Compound  Case  Theory  Remark  Result
bare Pt(111) surface  ordered monolayer of the carboxylic acid C12H22O2 (R-COOH → RCOO* + ½ H2, R = undec-10-enyl)  BEEF-vdW on rev-vdW-DF2 geometries  not checked against measurements; a small difference, which magnifies errors  ΔE_rxn per additional molecule for a coverage change from 3.75 to 4.28 nm⁻² (exothermic if negative) 0.1 eV; ΔE_rxn per additional molecule for a coverage change from 4.28 to 5.00 nm⁻² (exothermic if negative) -0.2 eV
bare (1-102)-oriented α-Al2O3 substrate  ordered monolayer of the alcohol C12H26O (R-OH → RO* + H*, R = dodecyl, H* on a surface anion)  r²SCAN+rVV10 on rev-vdW-DF2 geometries  not checked against measurements; a small difference, which magnifies errors  ΔE_rxn per additional molecule for a coverage change from 2.74 to 4.11 nm⁻² (exothermic if negative) -3.3 eV
bare RuAl(110)  ordered monolayer of the sulfonic acid C6H6O3S (R-SO3H → RSO3* + ½ H2, R = phenyl)  optB88-vdW on rev-vdW-DF2 geometries  not checked against measurements; r2SCAN+rVV10's magnetism here may be an artefact; a small difference, which magnifies errors; at one density or more, a ring has leant over, and binds through its carbons  ΔE_rxn per additional molecule for a coverage change from 3.19 to 3.99 nm⁻² (exothermic if negative) -2.7 eV
adsorbate-free AlN(10-10)  ordered monolayer of the phosphonic acid C11H25O3P (R-PO(OH)2 → RPO3H* + H*, R = undecyl, H* on a surface anion)  optB88-vdW on rev-vdW-DF2 geometries  not checked against measurements; a small difference, which magnifies errors; at one density or more, protons moved, so the layer isn't quite the equation's product  ΔE_rxn per additional molecule for a coverage change from 2.59 to 3.24 nm⁻² (exothermic if negative) -8.6 eV
bare Ni(111) surface  ordered monolayer of the thiol C11H22S (R-SH → RS* + ½ H2, R = undec-10-enyl)  BEEF-vdW on rev-vdW-DF2 geometries  not checked against measurements; a small difference, which magnifies errors  ΔE_rxn per additional molecule for a coverage change from 3.85 to 4.81 nm⁻² (exothermic if negative) -2.1 eV; ΔE_rxn per additional molecule for a coverage change from 4.81 to 5.50 nm⁻² (exothermic if negative) -2.5 eV
bare monoclinic HfO2(001)  ordered monolayer of the phosphonic acid C11H23O3P (R-PO(OH)2 → RPO3H* + H*, R = undec-10-enyl, H* on a surface anion)  optB88-vdW on rev-vdW-DF2 geometries  not checked against measurements; the surface may rebuild to a lower form; a small difference, which magnifies errors; at one density or more, includes a rearrangement of the surface; at one density or more, protons moved, so the layer isn't quite the equation's product  ΔE_rxn per additional molecule for a coverage change from 2.53 to 3.79 nm⁻² (exothermic if negative) -4.4 eV
adsorbate-free TiN(100)  ordered monolayer of the alkyne C8H6 (R-C≡CH → RCC* + ½ H2, R = phenyl)  r²SCAN+rVV10 on rev-vdW-DF2 geometries  not checked against measurements; a small difference, which magnifies errors  ΔE_rxn per additional molecule for a coverage change from 3.20 to 3.74 nm⁻² (exothermic if negative) -0.7 eV; ΔE_rxn per additional molecule for a coverage change from 3.74 to 4.48 nm⁻² (exothermic if negative) -0.9 eV
bare Ag(111)  ordered monolayer of the alkyne C10H18 (R-C≡CH → RCC* + ½ H2, R = octyl)  optB88-vdW on rev-vdW-DF2 geometries  not checked against measurements; a small difference, which magnifies errors  ΔE_rxn per additional molecule for a coverage change from 3.97 to 4.63 nm⁻² (exothermic if negative) -1.2 eV; ΔE_rxn per additional molecule for a coverage change from 4.63 to 5.56 nm⁻² (exothermic if negative) -0.9 eV
bare Ta(110) surface  ordered monolayer of the thiol C6H6S (R-SH → RS* + ½ H2, R = phenyl)  r²SCAN+rVV10 on rev-vdW-DF2 geometries  not checked against measurements; a small difference, which magnifies errors; at one density or more, a ring has leant over, and binds through its carbons; at one density or more, a packing with broken molecules is lower, so the layer may not last  ΔE_rxn per additional molecule for a coverage change from 3.72 to 4.35 nm⁻² (exothermic if negative) -0.6 eV
bare MgO(100)  ordered monolayer of the sulfonic acid C12H26O3S (R-SO3H → RSO3* + H*, R = dodecyl, H* on a surface anion)  optB88-vdW on rev-vdW-DF2 geometries  not checked against measurements; a small difference, which magnifies errors  ΔE_rxn per additional molecule for a coverage change from 3.25 to 3.79 nm⁻² (exothermic if negative) -1.8 eV; ΔE_rxn per additional molecule for a coverage change from 3.79 to 4.55 nm⁻² (exothermic if negative) -4.9 eV
bare wurtzite ZnO(10-10)  ordered monolayer of the amine C18H39N (R-NH2 → RNH2*, R = octadecyl)  BEEF-vdW on rev-vdW-DF2 geometries  not checked against measurements; a small difference, which magnifies errors  ΔE_rxn per additional molecule for a coverage change from 2.98 to 3.98 nm⁻² (exothermic if negative) -2.1 eV; ΔE_rxn per additional molecule for a coverage change from 3.98 to 4.47 nm⁻² (exothermic if negative) -1.1 eV
bare tetragonal SrTiO3(001), SrO-ended  ordered monolayer of the carboxylic acid C5H10O2 (R-COOH → RCOO* + H*, R = butyl, H* on a surface anion)  rev-vdW-DF2  not checked against measurements; a small difference, which magnifies errors  ΔE_rxn per additional molecule for a coverage change from 3.30 to 4.95 nm⁻² (exothermic if negative) -1.7 eV